First-principles data

| compound | functional | calculated least direct gap [eV] |
|---|---|---|
| wurtzite NH<sub>4</sub>F | HSE06 | 8.12 |